one-shot HSE06 on r2SCAN+rVV10 orbitals and geometries run on antipolar o-ZrO2 (100) film (Pbca, freestanding, 6 cation layers thick), indexed on a 10.1 × 5.3 × 5.1 Å cell, with 2 × (O added as a peroxide) on each face per 27 Å² cell (remark: not checked against measurements; the k-mesh can miss a band edge) finished: E_vac − E_VBM averaged over both surfaces = 8.73 eV, electron affinity averaged over both surfaces = 4.56 eV, calculated bandgap (counting any surface states) = 4.16 eV
one-shot HSE06 on r2SCAN+rVV10 orbitals and geometries run on free-standing HfO2 slab (parent phase: polar orthorhombic Pca21, orientation: (100), cation layers: 2), polar axis c, with 2 × (O replaced by 2 F) on each face per 25 Å² cell (remark: this method missed its lab check; the k-mesh can miss a band edge) finished: ionisation potential from the bulk valence band maximum averaged over the two faces = 10.45 eV